| crystal | symmetry | case | theory | result |
|---|---|---|---|---|
| AuIn3P2Te2 | P-4m2 | - | SevenNet-l3i5 (machine-learned potential) | V/N 30.3 A^3/atom |
| FeGaO4 | I41md | +1.6% biaxial strain in the (001) plane, other dimensions held | hybrid DFT (HSE06) | total magnetic moment per atom 0.00 μB per atom |